Crystal; Symmetry; Theory; Computed band-gap energy [eV]
BiAgTl2Cl6; P2_1/c; r2SCAN+rVV10; 2.5
Zn2GeSiN4; I-4; HSE06; 4.0
Sn4Zn; I4/mmm; HSE06; 0.0
MnCs4As2S8; P-1; HSE06; 2.9
UKI2Br8; P-1; r2SCAN+rVV10; 1.1
SnCa2GeN4; Pmn2_1; HSE06; 2.1
Al2GaP3; Cc; GW (G0W0@r2SCAN); 2.6
LaKRb2Br6; P2_1/c; HSE06; 5.9
C12H11ClN4O; P-1; HSE06; 3.8
Mg2Ca2As3; C2/m; HSE06; 1.0
Te3Se; P4/mmm; HSE06; 0.0
YGd3C2Te2; P3m1; r2SCAN; 0.0